{"formula": "AuBiAsCl", "sg": "R3m", "case": "sheet, 2 layers", "xc": "PBE+D3(BJ)", "DOS within ~0.2 eV of E_F [states/eV per atom]": 0.629}
{"formula": "orthorhombic Ag2Al4PdZn(010) surface", "sg": "Amm2", "case": "7.4 Å slab", "xc": "DFT (PBE)", "DOS within ~0.2 eV of E_F [states/eV per atom]": 0.316}
{"formula": "FeSi", "case": "(10-10) film, thickness ~7 Å, Ge replacing the outermost Si atoms", "xc": "DFT-LDA", "DOS within ~0.2 eV of E_F [states/eV per atom]": 1.087, "spin polarization near the Fermi level [%]": -5.59, "maximum local spin moment [Bohr magnetons]": 1.037}
{"formula": "NiCu", "sg": "P-6m2", "case": "(11-20) surface, 6.2 Å film", "xc": "DFT (PBE)", "DOS within ~0.2 eV of E_F [states/eV per atom]": 1.047, "spin polarization near the Fermi level [%]": -58.54, "maximum local spin moment [Bohr magnetons]": 0.636}